Simulation summary

At the HSE level, Cu2MgS4Sn [P-42m] shows a median energy of the optical transitions of 5.892 eV.